Computed values

crystal, case, functional, QTAIM charge of the Ru atom [e], total net charge on the ligands (Bader) [e], "Δz(Ru), outward positive [Å]", bond length from the Ru atom to its nearest bonded surface atom [Å], residual coordination number of the Ru atom to the surface
Ru(0001) with an adatom, "added Ru atom (originally bonded to 3 Ru) carrying 2 hfac, 1.57 nm² cell", r2SCAN+rVV10, 1.03, -3.19, 0.30, 2.53, 3